Simulation summary

polar orthorhombic (Pca21) Hf0.5Zr0.5O2, (001) film at 0% biaxial strain, one quasi-random Hf16Zr16O64 cell by r2SCAN+rVV10 => mean Bader charge of Hf 2.73 e, mean Bader charge of Zr 2.69 e, mean Bader charge of O -1.36 e
monoclinic (P21/c) HfO2, clamped to the polar phase's (101) plane at +1% biaxial strain, in its own lowest orientation by r2SCAN+rVV10 (remark: the monoclinic phase is strongly distorted) => mean Bader charge of Hf 2.74 e, mean Bader charge of O -1.37 e
monoclinic (P21/c) HfO2 with uncompensated vacancies on 3.12% of the O sites, clamped to the polar phase's (111) plane at -2% biaxial strain, in its own lowest orientation, Hf32O62 cell by r2SCAN+rVV10 (remark: the monoclinic phase is strongly distorted) => mean Bader charge of Hf 2.65 e, mean Bader charge of O -1.37 e